## bare m-HfO2(001) surface, C atom (bonded to 3 H and C; one of 3 alike) of intact adsorbed GaEt3, adsorbate coverage of 0.95 per nm²
r²SCAN+rVV10 results
remark: the surface is metastable, as it has a lower form
min. C-H bond distance: 1.09 angstrom
C-H bond length (max): 1.10 angstrom
d(C–C): 1.53 angstrom
z − z(top heavy atom of the adsorbate-free surface): 2.1 angstrom

## gaseous Sc(OH), name: hydroxoscandium
binary-encounter-Bethe (BEB) theory on G0W0 levels//ωB97X-D3(BJ) results
remark: not checked against measurements; spin-contaminated
total ionization cross section at an incident electron energy of 8 eV: 0.945 Å²
total ionization cross section at an incident electron energy of 10 eV: 1.86 Å²
total ionization cross section at an incident electron energy of 12 eV: 2.57 Å²
total ionization cross section at an incident electron energy of 15 eV: 3.69 Å²
total ionization cross section at an incident electron energy of 20 eV: 5.04 Å²
total ionization cross section at an incident electron energy of 30 eV: 6.47 Å²